formula  space group  case  functional  electronic density of states near the Fermi level (within about 0.2 eV) [states/eV per atom]
YScAg4(110)  P4/mmm, no. 123  10.1 Å film  PBEsol  0.588
WPd2  Immm  (100) surface, 5.5 Å film  LDA  0.547